W (space group Im-3m), adsorbed atomic O on the (110) surface, unreconstructed, with the step along [1-11], on the vicinal (5 4 -1) surface with terraces 11.6 Å wide, one O per 8.2 Å of step, with O at the step, bonded to 2 W of the step's edge and 1 W of the terrace | PBEsol (remark: not checked against measurements; on a coarse k-mesh; may be a saddle) | energy above its best site at the step 0.26 eV
molybdenum (Mo) (space group #229), atomic bromine adsorbed on the (110) surface, unreconstructed, with the step along [1-11], on the vicinal (5 4 -1) surface with terraces 11.5 Å wide, one Br per 8.1 Å of step, with Br at the step, bonded to 2 Mo of the terrace and 1 Mo of the step's foot | PBEsol (remark: not checked against measurements; on a coarse k-mesh; may be a saddle) | energy above its best site at the step 0.51 eV
RuAl (space group Pm-3m), adsorbed atomic O on the (110) surface, unreconstructed, with the step along [1-11], on the vicinal (5 4 -1) surface with terraces 10.9 Å wide, one O per 10.3 Å of step, with O at the step, bonded to 1 Al of the step's edge, 1 Ru of the step's edge and 1 Ru of the step's foot | PBEsol (remark: not checked against measurements; on a coarse k-mesh; may be a saddle) | energy above its best site at the step 0.20 eV